rev-vdW-DF2 predicts that an ordered monolayer of the carboxylic acid C12H24O3 (R-COOH → RCOO* + ½ H2, R = 11-hydroxyundecyl) on bare NiAl(110) (4.33 molecules per nm², 1 per cell) (remark: this kind of calculation missed its lab check; such tilts were far too large) has a chain tilt angle from the surface normal of 40 deg.